First-principles data

| crystal | space group | method | result |
|---|---|---|---|
| F4InTi | C2/c, No. 15 | r2SCAN+U | electrons per atom (filled shells, In 5s) 1.7; band centre from the valence band top (filled shells, In 5s) -2.61 eV; electrons per atom (filled shells, In 5p) 0.5; band centre from the valence band top (filled shells, In 5p) -5.01 eV; electrons per atom (filled shells, Ti 3d) 1.9; band centre from the valence band top (filled shells, Ti 3d) -3.76 eV |
| GeLa2Pt2 | Immm, No. 71 | r2SCAN | resistivity times mean free path along worst axis 36.7 ×10⁻¹⁶ Ω m² |